When Cr2Ni9Zn in P4/mmm is calculated with DFT-r2SCAN, the local magnetic moment on Cr is 2.47 Bohr magnetons.

We ran DFT-r2SCAN on K$_2$Zn$_3$AlF$_{12}$ in R-3m and found that its local magnetic moment on Zn is 0.13 Bohr magnetons.